## non-crystalline In–Ga–Zn oxide with [In]:[Ga]:[Zn] = 2:1:2, Zn atom (bonded to 4 O; 2.78 Å from the defect) at interstitial H (charge -1; as a hydroxyl; nearest metals Ga at 2.3 Å, In at 2.4 Å, Zn at 2.7 Å, In at 2.7 Å and Zn at 2.8 Å)
HSE06 on r²SCAN geometries results
remark: such values missed their lab check; a learned potential made the glass; it may ionize in a larger cell; metals trap two of the electrons, and in HSE06 such forms are almost never as stable as charge +1
C_Q(⁶⁷Zn): -15.8 MHz